| Formula | Symmetry | Case | Method | Remark | Result |
|---|---|---|---|---|---|
| 4H-silicon carbide | - | interstitial cobalt atom, net spin moment: 1 μB for charge 0, 0 μB for charge -1 | r²SCAN | one charge is never the lowest (negative U); such values missed their lab check | relaxation energy (charge 0, from the geometry of charge -1) 0.32 eV; Huang Rhys factor (charge 0, from the geometry of charge -1) 5.0; effective phonon energy (charge 0, along the 0/-1 configuration coordinate) 54 meV; relaxation energy (charge -1, from the geometry of charge 0) 0.32 eV; Huang Rhys factor (charge -1, from the geometry of charge 0) 4.8; effective phonon energy (charge -1, along the 0/-1 configuration coordinate) 56 meV |
| monoclinic zirconia | - | oxygen vacancy, 3-fold Zr-coordinated O site, mean distance 2.09 Å, total magnetic moment 0 μB for q = +2 and 1 μB for q = +1 | HISS | such values missed their lab check | relaxation energy (charge +2, from the geometry of charge +1) 1.24 eV; Huang Rhys factor (charge +2, from the geometry of charge +1) 31; effective phonon energy (charge +2, along the +2/+1 configuration coordinate) 34 meV; relaxation energy (charge +1, from the geometry of charge +2) 1.20 eV; Huang Rhys factor (charge +1, from the geometry of charge +2) 30; effective phonon energy (charge +1, along the +2/+1 configuration coordinate) 35 meV |
| beta-silicon nitride | P6_3/m | interstitial silicon, total spin moment of 1 μB in the -3 charge state and 0 μB in the -4 charge state, with a metastable structure in the -4 charge state | HSE06 | an unsure charge correction; such values missed their lab check | relaxation energy (charge -3, from the geometry of charge -4) 0.64 eV; Huang Rhys factor (charge -3, from the geometry of charge -4) 8.7; effective phonon energy (charge -3, along the -3/-4 configuration coordinate) 61 meV; relaxation energy (charge -4, from the geometry of charge -3) 0.62 eV; Huang Rhys factor (charge -4, from the geometry of charge -3) 8.4; effective phonon energy (charge -4, along the -3/-4 configuration coordinate) 61 meV |
| IGZO | P2/m | substitutional mercury on the gallium site, ordered cations, spin moment of 0 μB in the +1 charge state and 1 μB in the 0 charge state | r²SCAN | a lower electronic state was found; one charge would lose its carrier to a band; such values missed their lab check | relaxation energy (charge +1, from the geometry of charge 0) 0.36 eV; Huang Rhys factor (charge +1, from the geometry of charge 0) 6.8; effective phonon energy (charge +1, along the +1/0 configuration coordinate) 31 meV; relaxation energy (charge 0, from the geometry of charge +1) 0.46 eV; Huang Rhys factor (charge 0, from the geometry of charge +1) 8.8; effective phonon energy (charge 0, along the +1/0 configuration coordinate) 39 meV |